Computed values

[r2SCAN] Ta₂TiB₂ (space group P4/mbm, No. 127), (301) surface plane: surface energy γ = 3.33 J/m^2
[r2SCAN+rVV10] ZrIn₃₁Te₁₆S₃₂ (space group Cm, No. 8), (11-1) surface plane: surface energy γ = 0.47 J/m^2